Simulation summary

compound & space group & system & method & result \\
\hline
Mg$_3$V$_2$O$_5$ & C2/m, no. 12 & - & r2SCAN+U & ρ$_{calc}$ 4.40 g/cc; energy relative to the most stable decomposition products 3 meV per atom \\
PN (phosphorus mononitride) & Pca2$_1$, no. 29 & non-spin-polarized & r2SCAN+rVV10 & ρ$_{calc}$ 2.69 g/cc; energy of cohesion 4.25 eV per atom \\